Simulation summary

## amorphous In-Ga-Zn oxide (In:Ga:Zn = 4:2:3), O atom (neighbours Zn at 2.00 Å (which has 5 O), In at 2.10 Å (4 O), In at 2.30 Å (5 O), In at 2.31 Å (5 O); 2.6 Å from the defect) at an O vacancy (charge 0; the missing O was bonded to 1 In, 1 Ga and 1 Zn; nearest metals Ga at 1.6 Å, Zn at 1.7 Å, In at 2.3 Å, In at 3.0 Å and Zn at 3.1 Å)
r²SCAN ΔSCF results
remark: not checked against measurements; a learned potential made the glass
core-electron binding energy shift ΔCEBE of O 1s from the O mean in the defect-free film: -0.01 eV

## AlN(10-10) fully covered with Al-NH2 and N-H groups (one NH2 per top Al, one H per top N), C atom (in C2H6Al; bonded to 3 H and Al; one of 2 alike) of the adsorbed product of the step N-H* + AlMe3 → N-AlMe2* + CH4, coverage 1.08 × 10¹⁴ cm⁻²
r²SCAN on r²SCAN+rVV10 geometries results
remark: the product may have lower forms
Bader charge on C in the ground state: -0.65 e
final-state Bader charge of C, including the core-hole charge: -1.33 e
extra electrons in the adsorbate's Bader volumes with the core hole relative to the ground state (overestimate of charge transfer): 0.14

## InP, substitutional vanadium on the In site, chemical potentials referenced to the elemental phases
rev-vdW-DF2 with HSE06 band edges results
remark: not checked against measurements
defect formation enthalpy with the Fermi energy at midgap: 0.53 eV
most stable charge state with the Fermi level at midgap: 0.00 e

## [YCl2(OH)(H2O)4](aq), seven-coordinate pentagonal bipyramid, singlet spin state
ωB97M-V/SMD//B3LYP-D4 with 12 explicit outer waters results
remark: a species may have a lower form
intrinsic atomic orbital charge summed over the explicit outer waters: 0.06 e

## the aqueous equilibrium [Co(H2O)6]²⁺ + P2O7⁴⁻ ⇌ [Co(P2O7)(H2O)4]²⁻ + 2 H2O, ligand, in any protonation state: pyrophosphate
ωB97M-V/SMD//B3LYP-D4 with no outer waters results
remark: this method missed its lab check; the method's mean absolute error on like measurements is 8.1 log units
log K for binding at 25 °C: 27.2
Δ_rG⦵(25 °C): -155.1 kJ/mol

## gaseous TeCl⁺, triplet, cation of: tellurium monochloride
ωB97M-V//ωB97X-D3(BJ) results
remark: the singlet is spin-contaminated, so the true gap is probably about twice this
singlet energy relative to the triplet (without ZPE): 0.29 eV

## Al + Pd system (two neutral atoms in free space), pair energy minus the sum of the isolated-atom energies, lowest state found
scalar-relativistic LDA results
remark: not checked against measurements
potential energy of interaction with the atoms 0.5 Å apart: 1126.7 eV
potential energy of interaction with the atoms 0.6 Å apart: 640.2 eV
potential energy of interaction with the atoms 0.7 Å apart: 386.5 eV
potential energy of interaction with the atoms 0.8 Å apart: 241.7 eV
potential energy of interaction with the atoms 0.9 Å apart: 152.6 eV
potential energy of interaction with the atoms 1 Å apart: 94.54 eV

## gas-phase reaction Rh(acac)3 + H2O → Rh(OH)(acac)2 + Hacac, acac: acetylacetonato
ωB97M-V//PBE0-D3(BJ) results
remark: not checked against measurements
ΔH_rxn at 298 K: 164.0 kJ/mol
reaction Gibbs energy, Δ_rG, at T = 298 K and p = 1 bar: 141 kJ/mol
reaction Gibbs energy, Δ_rG, at T = 500 K and p = 1 bar: 124 kJ/mol
reaction Gibbs energy, Δ_rG, at T = 700 K and p = 1 bar: 106 kJ/mol

## bare Ru(0001), reaction Ru(EtCp)2 → C14H17Ru* + H* (by C-H scission; Ru(EtCp)2 = bis(ethylcyclopentadienyl)ruthenium) at a full inhibitor layer of benzotriazole (bound by benzotriazole → C6H5N3*; 1.9 per nm²), less one molecule per cell,, 1.57 nm² cell
optB88-vdW//r²SCAN+rVV10 results
remark: not checked against measurements
saddle-point energy relative to the isolated reactants: -1.06 eV
ΔE‡ (from the adsorbed state): 0.16 eV
increase in TS energy caused by the inhibitor, relative to the uninhibited surface, each at its best site: 0.61 eV
E(adsorbed products) − E(separated reactants): -1.76 eV

## gaseous NbBr4, name: niobium tetrabromide
binary-encounter-Bethe (BEB) theory on Hartree-Fock orbitals with an ωB97M-V threshold results
remark: not checked against measurements; its ionization threshold is unsure; Hartree-Fock's electronic state may differ from DFT's
total electron impact ionisation cross-section at 8 eV: 0.0138 Å²
total electron impact ionisation cross-section at 10 eV: 0.231 Å²
total electron impact ionisation cross-section at 12 eV: 0.571 Å²
total electron impact ionisation cross-section at 15 eV: 3.23 Å²
total electron impact ionisation cross-section at 20 eV: 8.37 Å²
total electron impact ionisation cross-section at 30 eV: 14.3 Å²

## TiO2:Al,Ta (rutile, 1 Al_Ti + 1 Ta_Ti in 8 f.u.), lowest-energy config. found, fully strained (101) epi film on IrO2, SG P1
r²SCAN+rVV10 results
remark: not checked against measurements; for one orientation of the dopants
strain energy with respect to the stress-free structure: 8.7 meV per formula unit
average in-plane stress σ_avg (> 0 for tension): -3.0 GPa
in-plane lattice-mismatch strain via basal parameter a (negative if compressive): -2.33 %
in-plane strain imposed via lattice parameter c (positive = tensile): 6.89 %

## Si(100)-(2×1):Cl with one Cl per dimer atom, reaction Mo(CO)6 → Mo(CO)5* + CO, surface cell area 1.18 nm²
HSE06-D3(BJ)//r²SCAN+rVV10 results
remark: not checked against measurements
E(adsorbed products) − E(separated reactants): 0.71 eV
reaction energy between isolated reactants and isolated products: 0.87 eV
E_des of the gaseous product: 0.16 eV

## a Si vacancy near the interface of HfO2/SiO2 on Si0.75Ge0.25(001) strained to Si, 7.3 Å into the Si0.75Ge0.25 from interface 1, the upper (001) face of Si0.75Ge0.25 against SiO2, at a site bonded to 2 Ge + 2 Si
HSE06 hybrid DFT results
remark: one site in one model
M_tot (spin) for charge state -1: 1 μB
shortest distance between neighbouring atoms across the vacancy, Si-Ge, charge state -1: 2.89 Å
peak single-atom spin from Hirshfeld population analysis, on Si, in the -1 charge state: 0.30 μB

## amorphous CaMgSi2O6, reaction Ca-O + H2O → Ca-OH + H-O of one molecule with one Ca-O bond, at one 2.56 Å bond picked as typical, with the attacked Ca bonded to 7 O, and the leaving O to 1 Si, 1 Mg and 2 Ca at angles of 92°, 93° and 96° to the bond
r²SCAN+rVV10 results
remark: this method missed its lab check on reaction energies; a learned potential made the glass; other bonds change too; the search is unsure in glasses with a metal; the molecule falls apart with no barrier
Gibbs energy of reaction Δ_rG (25 °C, all partial pressures 1 bar): 0.77 eV
Gibbs energy of reaction Δ_rG (400 °C, all partial pressures 1 bar): 1.42 eV
Gibbs energy of reaction Δ_rG (900 °C, all partial pressures 1 bar): 2.26 eV

## InGaZnO4 in a low-density amorphous state at 5.24 g/cm³, Zn atom (bonded to 4 O; 3.51 Å from the defect) at interstitial H (charge -1; as H on metal; nearest metals Ga at 1.6 Å, Ga at 1.8 Å, Ga at 2.6 Å, Zn at 2.7 Å and Zn at 3.4 Å)
LAK on r²SCAN geometries results
remark: such values missed their lab check; a learned potential made the glass; usually not the lowest form at this charge
⁶⁷Zn C_Q: -24.0 MHz

## gaseous TaBr5
ωB97X-D3(BJ) results
net dipole moment: 0.01 D